Computed values

When the (110) surface plane of L21 SnPd2Y (d_slab = 4.7 Å) is calculated with r2SCAN+SOC, the electron work function is 3.28 eV.